* Th2P3S in Pmma: optB86b-vdW magnetic moment per atom 0.00 μB/atom
* barium metaniobate (BaNb2O6) in Amm2: r2SCAN magnetic moment per atom 0.00 μB/atom
* Zr3Te2I6 in P-3m1: r2SCAN+rVV10 (remark: the magnetic order is undecided) magnetic moment per atom 0.00 μB/atom
* TcCo in Pmma: r2SCAN magnetic moment per atom 0.00 μB/atom
* Mg3In2B2 in P-6m2: r2SCAN magnetic moment per atom 0.00 μB/atom
* Lu2SnN in P63/mmc: PBEsol magnetic moment per atom 0.00 μB/atom
* ordered Mg0.5Zn0.5O in P63/mmc: r2SCAN magnetic moment per atom 0.00 μB/atom
* neodymium orthoniobate (NdNbO4) in I41/amd: r2SCANh (remark: 4f moments left out) magnetic moment per atom 0.00 μB/atom